Calculated properties

- TaCoCu<sub>4</sub> in F-43m, lattice parameters set to TaIrCu<sub>4</sub> values: r2SCAN+rVV10 (remark: doubtful: the cells may be in different spin or electronic states, so their differences needn't come from the stated change) net magnetization 0.12 μB per atom
- SrTiF<sub>5</sub> in C2/c: r2SCAN+D3(BJ) net magnetization 0.14 μB per atom
- Mo<sub>3</sub>TeS<sub>8</sub> in R-3m: vdW-DF-cx net magnetization 0.13 μB per atom
- Co<sub>7</sub>Al in Fm-3m: PBEsol net magnetization 1.20 μB per atom
- AcCuTeO<sub>6</sub> in P312, sheared by +3.6% between the [11-20] and [0001] axes: HSE06 net magnetization 0.22 μB per atom
- 1T-VSe2 in P-3m1: HSE06+D3(BJ) net magnetization 0.34 μB per atom
- TaFeNiGa in I-4m2: HSE06 net magnetization 0.50 μB per atom
- VGaF<sub>6</sub> in R-3, +1.5% equibiaxial strain in (0001): r2SCAN net magnetization 0.25 μB per atom